First-principles data

TiSi2C3 (Imm2), (010) surface, 9.6 Å film by optB86b-vdW (remark: doubtful: it includes the strain energy of another functional's geometry) => surface energy 2.6 J/m²
AuCoO2 (R-3m), neutral Au-on-Co antisite, 28-atom cell by HSE06 (remark: doubtful: the run may have ended in a false, metastable or unconverged electronic or spin state) => calculated widest DOS gap near the Fermi level EF 0.756 eV, calculated energy separation between the highest filled and lowest empty states 0.000 eV